Computed values

MgCd3Zn2O6 in Cm by HSE06 hybrid DFT → calculated Eg (direct) 1.810 eV
M'-type lutetium tantalate, -2% biaxial strain in the (100) plane by PET-MAD-S 1.6 (machine-learned potential) → elastic strain energy 8.591 meV per atom, average in-plane stress (σxx + σyy)/2 (tensile > 0) -5.944 GPa
tetragonal CeIrAl4Ga2 in P4/mmm, at 6 GPa by HSE06 hybrid DFT → calculated bandgap 0.00 eV
Zr8Fe3Pt in C222, +1.2% shear strain between [001] and [010] by MACE-MPA-0 (machine-learned potential) → elastic strain energy 0.187 meV per atom, shear stress σs 0.260 GPa
trigonal ordered Na1.5Rb0.5KBi in P3m1 by HSE06 hybrid DFT (remark: doubtful: it includes the strain energy of another functional's geometry) → heat of formation -0.38 eV per atom
tetragonal CsMnOSe in P4/nmm by HSE06 hybrid DFT (remark: not the ground state) → max. atomic spin moment ms 4.373 Bohr magnetons
tetragonal ordered GaP0.75Sb0.25 in I-42m by HSE06 hybrid DFT → calculated bandgap 1.66 eV
ScPTe in P4/nmm by r2SCAN+SOC → heat of formation -1.09 eV per atom
tetragonal NaLiWO4 in I-4 by r2SCAN meta-GGA → V/N 16.0 A^3/atom
rhombohedral KRuBi2O6 in R3 by SevenNet-l3i5 (machine-learned potential) → G_Hill 15.81 GPa, Hill-averaged Young's modulus 43.93 GPa, single-crystal elastic constant C11 92.06 GPa, single-crystal elastic constant C12 65.98 GPa, single-crystal elastic constant C13 54.34 GPa, single-crystal elastic constant C33 73.88 GPa
tetragonal SrMg2P2 in I4/mmm by RPA@r2SCAN → heat of formation -1.02 eV per atom
orthorhombic nickel disilicide in Pnnm by DFT (PBEsol) → heat of formation -0.31 eV per atom [measured: NiSi2 (Fm-3m): formation enthalpy -94.5 kJ/mol, or -0.326 eV/atom (298 K)]
trigonal PoSbBr in P3m1 by HSE06+D3(BJ) → effective mass of electrons 0.09 m0
BeCuGaSe3 in Cc by r2SCAN meta-GGA → V/N 20.2 A^3/atom
monoclinic BaAl2ZrO6 in P21/c, -2.4% biaxial strain in the (001) plane by DFT (PBEsol) → harmonic mean of the directional hole effective masses 1.380 m0, elastic strain energy 9.155 meV per atom, average in-plane stress (σxx + σyy)/2 (tensile > 0) -4.381 GPa
Li3PSe4 in I-42m by vdW-DF3-opt1 → Debye temperature from elastic constants 196.0 K